Computed values

Q: What does HISS give for the (001) surface plane of GaLa₂N₃ (C2/c, no. 15) (5.9 Å thin film)?
A: The calculated minimum vertical band gap is 2.788 eV.